At the r²SCAN+rVV10//rev-vdW-DF2 level, AlCl on Rh(100) (supercell area of 1.16 nm²) (remark: not checked against measurements; lies above a mixture of thinner and denser layers in rev-vdW-DF2) shows an average adsorption energy per adsorbate at a coverage of 3.4 nm⁻² (negative if bound) of -4.46 eV, an average adsorption energy per adsorbate at a coverage of 5.2 nm⁻² (negative if bound) of -4.49 eV and an average adsorption energy per adsorbate at a coverage of 12.0 nm⁻² (negative if bound) of -3.82 eV.
According to optB88-vdW//rev-vdW-DF2, an adlayer of tmeda on Al-terminated NiAl(100) (1.49 nm² cell, tmeda: tetramethylethylenediamine) (remark: not checked against measurements; at best metastable in rev-vdW-DF2; a forced packing, past saturation) has an average adsorption energy per adsorbate at a coverage of 3.3 nm⁻² (negative if bound) of -0.98 eV.
According to rev-vdW-DF2, a layer of adsorbed AlCl on Al-terminated D0₂₃-ZrAl$_3$(110) (supercell area of 1.47 nm²) (remark: not checked against measurements) has an average adsorption energy per adsorbate at a coverage of 0.7 nm⁻² (negative if bound) of -1.85 eV, an average adsorption energy per adsorbate at a coverage of 2.7 nm⁻² (negative if bound) of -2.04 eV, an average adsorption energy per adsorbate at a coverage of 4.1 nm⁻² (negative if bound) of -2.03 eV, an average adsorption energy per adsorbate at a coverage of 5.4 nm⁻² (negative if bound) of -2.04 eV, an average adsorption energy per adsorbate at a coverage of 6.8 nm⁻² (negative if bound) of -1.99 eV and an average adsorption energy per adsorbate at a coverage of 8.2 nm⁻² (negative if bound) of -1.94 eV.